Computed values

monoclinic Sn₆TeS₈ (Cm) by LDA (remark: doubtful: it includes the strain energy of another functional's geometry) → excess enthalpy over a mechanical mixture of R3̄m Sn₂Te₃ and R3̄m Sn₂S₃ 2.035 meV per atom